baddeleyite-type hafnium(IV) oxide, vanadium substituting for Hf, charge +2, spin 1/2, about C1 symmetry, nucleus: Hf with 7 O at 2.01 to 2.29 Å, 2.14 Å from the atom with the most spin by DFT-HSE06 (remark: a lower, rearranged state exists) => spin density integrated over the atom's Voronoi cell -0.011 electrons, l = 1 component of the spin population in the atom's PAW sphere -0.001 electrons, atomic d spin population ρ_d (PAW sphere) -0.011 electrons
4H-carborundum, H interstitial next to vanadium substituting for Si, 4H polytype, charge -2, spin 1, on the quasi-cubic site of Si, about Cs symmetry, nucleus: Si with 4 C at 1.84 to 1.96 Å and 1 H at 1.86 Å, 2.97 Å from the atom with the most spin by r2SCAN on HSE06 geometries => spin density integrated over the atom's Voronoi cell 0.010 electrons